formula, symmetry, system, theory, remark, result
Hf3C2F, P-3m1, -, r2SCAN-L, -, volume 13.2 Å³/atom
Al3CuNiPdY3, "P-6, hexagonal", -, PET-OMat-S (machine-learned potential), -, elastic constant C44 51.44 GPa; Poisson's ratio (Hill average) 0.361; longitudinal speed of sound in a polycrystal 4.652 km/s; transverse speed of sound in a polycrystal 2.172 km/s; elastic Debye temperature 271.9 K
NiAuIrTa, "I-4m2, tetragonal", -, MACE-MPA-0 (machine-learned potential), -, shear modulus (Hill average) 89.29 GPa; Young's modulus (Hill average) 238.4 GPa; elastic constant C11 324.2 GPa; elastic constant C12 215.7 GPa; elastic constant C13 190.9 GPa; elastic constant C33 326.7 GPa
BaAuIn3, I4mm, +2% biaxial strain in the (110) plane, HSE, without LO-TO splitting, highest zone-center phonon 136 cm-1
Ca3Al2Te6, R3, -, HSE, -, theoretical band gap 1.46 eV
HfSn2GeO8, Pmmm, -, PET-MAD-S 1.6 (machine-learned potential), -, volume 11.6 Å³/atom
Ru2LaSi2N, "I4/mmm, tetragonal", uniaxial strain ε = -1.5% along [110], PET-OMat-S (machine-learned potential), -, lowest optical phonon at the zone centre (negative if imaginary) 74.11 cm⁻¹
CuCa5, "P4/mmm, tetragonal", -, PET-OMAD-S (machine-learned potential), -, volume 33.7 Å³/atom